Calculated properties

## Ba2Ag (P-3m1), (10-10) surface, 16.4 Å film
PBEsol+D3(BJ)+SOC results
mean density of states in a window of roughly ±0.2 eV centred on E_F: 0.996 states/eV per atom

## SrMgPt2Sn (I-4m2)
r2SCAN+D3(BJ)+SOC results
mean density of states in a window of roughly ±0.2 eV centred on E_F: 0.426 states/eV per atom

## cubic Ti3Ir (Fm-3m)
rev-vdW-DF2 results
mean density of states in a window of roughly ±0.2 eV centred on E_F: 1.532 states/eV per atom
average electron speed at the Fermi level: 3.147 10⁵ m/s

## rhombohedral Cu2Sn3 (R-3c)
HSE results
mean density of states in a window of roughly ±0.2 eV centred on E_F: 0.347 states/eV per atom

## Sc2SbTe (P63/mmc)
GGA-PBEsol results
mean density of states in a window of roughly ±0.2 eV centred on E_F: 0.553 states/eV per atom
G_VRH: 40.90 GPa
Hill-averaged Young's modulus: 103.1 GPa
C11: 109.2 GPa
C12: 45.61 GPa
C13: 55.40 GPa

## tetragonal ZrIn3 (I4/mmm)
GGA-PBEsol results
mean density of states in a window of roughly ±0.2 eV centred on E_F: 0.355 states/eV per atom
average electron speed at the Fermi level: 6.296 10⁵ m/s

## hexagonal MgYAu2(10-10) surface (P63/mmc), film thickness 4.0 Å
HSE results
mean density of states in a window of roughly ±0.2 eV centred on E_F: 0.574 states/eV per atom

## tetragonal V4W3 (I4/mmm)
GGA-PBEsol results
mean density of states in a window of roughly ±0.2 eV centred on E_F: 0.979 states/eV per atom
G_VRH: 47.25 GPa
Hill-averaged Young's modulus: 133.2 GPa
C11: 379.4 GPa
C12: 171.1 GPa
C13: 185.3 GPa

## tetragonal Nb2RhCo2(1 0 0) surface (P4/mbm), film thickness 13.5 Å
r²SCAN results
mean density of states in a window of roughly ±0.2 eV centred on E_F: 0.896 states/eV per atom

## orthorhombic La2PtPd2(0 0 1) surface (Immm), film thickness 12.1 Å
HSE12s+SOC results
mean density of states in a window of roughly ±0.2 eV centred on E_F: 0.593 states/eV per atom

## CoNi, (001) film, about 8 Å thick ({10-11} on the underlying hexagonal axes), with Ir for the outermost Co
r²SCAN results
mean density of states in a window of roughly ±0.2 eV centred on E_F: 0.982 states/eV per atom
spin polarisation near the Fermi level: -67.68 %
maximum local spin moment: 1.995 μ_B

## tetragonal La2Pd4P3(1 0 0) surface (I-4m2), film thickness 4.2 Å
r2SCAN+SOC results
mean density of states in a window of roughly ±0.2 eV centred on E_F: 0.628 states/eV per atom

## monoclinic HfTaSe2Te2 (P2/m)
rMGGAC results
mean density of states in a window of roughly ±0.2 eV centred on E_F: 0.406 states/eV per atom

## rutile WO2 (P42/mnm)
rev-vdW-DF2 results
remark: doubtful
mean density of states in a window of roughly ±0.2 eV centred on E_F: 0.259 states/eV per atom

## ZrTiB4 (P6/mmm)
HSE results
mean density of states in a window of roughly ±0.2 eV centred on E_F: 0.108 states/eV per atom

## orthorhombic TiNbMo4(0 1 0) surface (Cmmm), film thickness 14.3 Å
r²SCAN results
remark: doubtful
mean density of states in a window of roughly ±0.2 eV centred on E_F: 1.132 states/eV per atom

## YCo2Ge2 (I4/mmm)
r2SCAN+rVV10 results
mean density of states in a window of roughly ±0.2 eV centred on E_F: 0.503 states/eV per atom

## Mg5Y (P4/mmm), (101) surface, 13.3 Å film
HISS results
mean density of states in a window of roughly ±0.2 eV centred on E_F: 0.551 states/eV per atom

## CrRh5 (Cmmm), (010) surface, 16.8 Å film
r²SCAN results
mean density of states in a window of roughly ±0.2 eV centred on E_F: 1.101 states/eV per atom
spin polarisation near the Fermi level: 24.62 %
maximum local spin moment: 2.694 μ_B

## HfNi6Ge6 (P6/mmm), (10-11) surface, 7.6 Å film
HSE results
mean density of states in a window of roughly ±0.2 eV centred on E_F: 0.457 states/eV per atom

## monoclinic Rh2Ga5(0 0 1) surface (C2/c), film thickness 7.1 Å
r²SCAN results
mean density of states in a window of roughly ±0.2 eV centred on E_F: 0.331 states/eV per atom

## tetragonal PtCu3(1 0 0) surface (I4/mmm), film thickness 5.6 Å
HSE results
mean density of states in a window of roughly ±0.2 eV centred on E_F: 0.216 states/eV per atom

## tetragonal Fe5Pt3Pd2(1 0 1) surface (P4/mmm), film thickness 10.6 Å
r²SCAN results
mean density of states in a window of roughly ±0.2 eV centred on E_F: 0.612 states/eV per atom
spin polarisation near the Fermi level: -51.57 %
maximum local spin moment: 3.421 μ_B

## tetragonal Y5Bi4S(0 0 1) surface (I4/m), film thickness 9.2 Å
HSE03 results
mean density of states in a window of roughly ±0.2 eV centred on E_F: 0.251 states/eV per atom